{"formula": "cobalt (Co)", "sg": "#194", "case": "decohesion at a (0001) layer of interstitial hydrogen atoms, 6.37 H per nm² or 1 per 3 primitive cells of the plane, neutral cell, cut between atomic planes 1.98 Å apart", "xc": "DFT-PBEsol", "decohesion energy without relaxation at a separation of 2.2 Å beyond the equilibrium interplanar spacing [J/m²]": 4.256, "unrelaxed cleavage energy at full separation [J/m²]": 4.502}
{"formula": "aluminum nitride (AlN)", "sg": "#186", "case": "decohesion at a (10-10) layer of beryllium atoms substituting for aluminum, wurtzite structure, 1.62 Be per nm² or 1 per 4 primitive cells of the plane, neutral cell, cut between atomic planes 1.79 Å apart, with Al and N outermost on both sides", "xc": "DFT (r2SCAN)", "decohesion energy without relaxation at a separation of 0.25 Å beyond the equilibrium interplanar spacing [J/m²]": 0.568, "decohesion energy without relaxation at a separation of 0.45 Å beyond the equilibrium interplanar spacing [J/m²]": 1.395, "decohesion energy without relaxation at a separation of 0.65 Å beyond the equilibrium interplanar spacing [J/m²]": 2.245, "decohesion energy without relaxation at a separation of 0.9 Å beyond the equilibrium interplanar spacing [J/m²]": 3.180, "decohesion energy without relaxation at a separation of 1.4 Å beyond the equilibrium interplanar spacing [J/m²]": 4.469, "decohesion energy without relaxation at a separation of 2.2 Å beyond the equilibrium interplanar spacing [J/m²]": 5.358}
{"formula": "SiC", "sg": "P63mc", "case": "cleavage on the (01-12) plane, 4H polytype, a cut that shares one atomic plane's atoms between the two sides, with C outermost on both sides", "xc": "DFT (r2SCAN)", "remark": "this cut was chosen for its relaxed work, and a flat one may break fewer bonds", "decohesion energy without relaxation at a separation of 1.05 Å beyond the equilibrium interplanar spacing [J/m²]": 6.282, "decohesion energy without relaxation at a separation of 1.4 Å beyond the equilibrium interplanar spacing [J/m²]": 7.802, "decohesion energy without relaxation at a separation of 1.9 Å beyond the equilibrium interplanar spacing [J/m²]": 8.719, "decohesion energy without relaxation at a separation of 2.6 Å beyond the equilibrium interplanar spacing [J/m²]": 8.980, "decohesion energy without relaxation at a separation of 3.6 Å beyond the equilibrium interplanar spacing [J/m²]": 9.233}
{"formula": "aluminum (Al)", "sg": "#225", "case": "decohesion at a (111) layer of zirconium atoms substituting for aluminum, 3.63 Zr per nm² or 1 per 4 primitive cells of the plane, neutral cell, cut between atomic planes 2.30 Å apart", "xc": "DFT (r2SCAN)", "decohesion energy without relaxation at a separation of 2.2 Å beyond the equilibrium interplanar spacing [J/m²]": 1.848, "unrelaxed cleavage energy at full separation [J/m²]": 2.065}